compound  space group  system  functional  result
Pd8InGa2(001)  Immm, No. 71  18.2 Å thick film  DFT-PBEsol  calculated band-gap energy 0.00 eV
LaAt3  -  two-dimensional structure  DFT-PBEsol  E_vac − E_CBM 3.66 eV